Zr2VSi2 (P4/mbm) | r2SCAN | average Zr Bader charge: 1.35 e | average V Bader charge: 0.48 e | average Si Bader charge: -1.59 e
Y₆Pd₂N (P2₁/c) | r2SCAN | Vzz at the N nucleus: -0.50 ×10²¹ V/m² | EFG asymmetry parameter η at the N site: 0.61 | magnitude of the N quadrupole coupling constant: 0.249 MHz | position of the highest-frequency peak in the nitrogen NQR spectrum: 0.224 MHz
delafossite LuAgO₂ (R-3m) | r2SCAN | Vzz at the Ag nucleus: -20.1 ×10²¹ V/m² | EFG asymmetry parameter η at the Ag site: 0.00 | Vzz at the Lu nucleus: 23.0 ×10²¹ V/m² | EFG asymmetry parameter η at the Lu site: 0.00 | magnitude of the Lu quadrupole coupling constant: 1937 MHz | position of the highest-frequency peak in the lutetium NQR spectrum: 415 MHz
LiBaSmS₃ (Pnma) | r2SCAN | volume: 24.6 Å3/atom
Fe₃₈O₃₉ (P-1) | r²SCAN+U | shortest Fe–O distance: 2.00 Å
YPd7Ga2 (I4/mmm) | r2SCAN | Y 4d electron count per atom (filled states): 1.9 | occupied Y 4d band center relative to the Fermi level: -2.84 eV | Pd 4d electron count per atom (filled states): 9.3 | occupied Pd 4d band center relative to the Fermi level: -2.85 eV | Ga 4s electron count per atom (filled states): 1.2 | occupied Ga 4s band center relative to the Fermi level: -7.10 eV
Sc3RuRh2Ga3 (P-62m) | r2SCAN | magnitude of the Ga quadrupole coupling constant: 20.7 MHz | position of the highest-frequency peak in the gallium NQR spectrum: 11.3 MHz
Sr₄MgIn (P4/mmm) | r2SCAN | average Sr Bader charge: 0.96 e | average Mg Bader charge: -1.87 e | average In Bader charge: -1.98 e
EuIr₄B₄ (P4₂/n) | r2SCAN | computed band-gap energy: 0.00 eV
C₁₄H₁₃N₅OZn (P-1) | r²SCAN+rVV10 | electron effective mass m*: 2.80 m₀
KMoO3(IO3) (P21/c) | r2SCAN | hole band mass in a direction inclined at 18° to [001]: 4.3 m₀ | mh* along b: 9.8 m₀ | mh* (18° from a*): 10 m₀
Ra₃Sc₂O₅F₂ (I4/mmm) | r2SCAN | formation energy per atom: -3.56 eV atom⁻¹
KLiCu₂Cl₄ (I222) | r²SCAN+rVV10 | E_above_hull: 32 meV/atom | energy of cohesion: 3.40 eV atom⁻¹ | crystallographic density Dx: 2.90 g/cm³
Sc₃Ru₂PtGa₃ (P-62m) | r2SCAN | abs. cross section per particle volume (small sphere in water, 400–700 nm): 14 μm²/μm³ | abs. cross section per particle volume (small sphere in water, 700–1350 nm): 6.1 μm²/μm³
SrPt₂As₂ (P2₁/c) | r2SCAN | Vzz at the Sr nucleus: -1.92 ×10²¹ V/m² | EFG asymmetry parameter η at the Sr site: 0.18 | magnitude of the Sr quadrupole coupling constant: 14.1 MHz | position of the highest-frequency peak in the strontium NQR spectrum: 2.35 MHz
Sr₂Ir₅Si₄ (Fmmm) | r2SCAN | average Sr Bader charge: 1.43 e | average Ir Bader charge: -1.45 e | average Si Bader charge: 1.10 e